Simulation summary

When Ta2Rh2GaSb [I-42d] is calculated with DFT-r2SCAN, the magnitude of e²qQ/h at the Sb site is 21.7 MHz and the highest zero-field quadrupole resonance frequency of the Sb nuclei is 6.52 MHz.
We ran DFT-r2SCAN on tetragonal La2CuAu3Zn4 intermetallic [P-4m2] and found that its magnitude of e²qQ/h at the Cu site is 9.36 MHz and its highest zero-field quadrupole resonance frequency of the Cu nuclei is 4.68 MHz.